DFT results

Formula & Symmetry & Functional & Remark & B/G ratio & Speed of sound (longitudinal) [km s⁻¹] & Transverse sound velocity [km s⁻¹] & Average elastic wave velocity v_m [km s⁻¹] & T_D [K] & Glass limit of κ_lat [W m⁻¹ K⁻¹] \\
\hline
Ta5Ga2As & Fmmm, #69 & r2SCAN meta-GGA & metallic, and in good metals electrons carry most of the heat & 2.12 & 4.82 & 2.59 & 2.90 & 339 & 0.86 \\